Compound & Space group & System & Theory & Remark & Result \\
\hline
AlN & #186 & ordered substitutional alloy with B occupying 1/8 of the Al sites, wurtzite structure, neutral Al7BN8 cell of symmetry P3m1, in shear on (10-10) along [-12-10], other stresses relaxed & r2SCAN meta-GGA & - & true shear stress at a shear strain of 1.4% 1.99 GPa; true shear stress at a shear strain of 3.5% 4.93 GPa; true shear stress at a shear strain of 7% 9.52 GPa; true shear stress at a shear strain of 8.8% 11.6 GPa; true shear stress at a shear strain of 10.5% 13.5 GPa; true shear stress at a shear strain of 12.1% 15.0 GPa \\
MoSi$_2$ & #139 & C11b structure, in shear on (001) along [100], other stresses relaxed & DFT (PBEsol) & - & true shear stress at a shear strain of 1.4% 2.88 GPa; true shear stress at a shear strain of 3.5% 7.20 GPa; true shear stress at a shear strain of 7% 14.1 GPa; true shear stress at a shear strain of 10.5% 20.4 GPa; true shear stress at a shear strain of 14% 26.1 GPa; true shear stress at a shear strain of 17.5% 31.2 GPa \\
Si & Fd-3m & ordered alloy with O on 1 of 16 Si sites, neutral Si15O cell of symmetry Imm2, in shear on (111) along [11-2], other stresses relaxed & DFT (PBEsol) & the cell distorts with no load, and only one orientation of that was followed & true shear stress at a shear strain of 1.4% 0.56 GPa; true shear stress at a shear strain of 3.5% 1.34 GPa; true shear stress at a shear strain of 7% 2.54 GPa; true shear stress at a shear strain of 10.5% 3.58 GPa; true shear stress at a shear strain of 14% 4.39 GPa; true shear stress at a shear strain of 17.5% 4.98 GPa \\
Rh & #225 & in shear on (001) along [100], other stresses relaxed & RPBE & - & true shear stress at a shear strain of 15.8% 16.7 GPa; true shear stress at a shear strain of 17.5% 15.6 GPa \\
TiN & #225 & in shear on (001) along [100], other stresses relaxed & RPBE & - & true shear stress at a shear strain of 1.4% 2.29 GPa; true shear stress at a shear strain of 3.5% 5.67 GPa; true shear stress at a shear strain of 7% 11.2 GPa; true shear stress at a shear strain of 10.5% 16.5 GPa; true shear stress at a shear strain of 14% 21.7 GPa; true shear stress at a shear strain of 17.5% 26.6 GPa \\